According to LAK on r2SCAN geometries, a Ga atom (bonded to 4 O at 1.82 to 1.88 Å) in a-InGaZnO4 cooled at a rate of 3 × 10¹² K/s (defect-free, quenched sample 7) (remark: such values missed their lab check; a learned potential made the glass) has a ⁷¹Ga QCC (C_Q) of 23.9 MHz.